DFT results

C14H12N2Te4 (P-1), P = 2 GPa by r²SCAN+D3(BJ) → density of states within about 0.4 eV of the Fermi energy 0.086 states/eV per atom